DFT results

At the r²SCAN+rVV10 level, Pm-3m NiAl(110) on Pm-3m PbTiO3(100) (remark: this method failed a lab check: work of separation) shows a work of separation per unit area of 1.39 J m-2.
At the r²SCAN+rVV10 level, tetragonal SrWO<sub>4</sub>(001) with a cubic Cu<sub>3</sub>Au(100) overlayer (remark: this method failed a lab check: work of separation) shows a work of separation per unit area of 0.78 J m-2.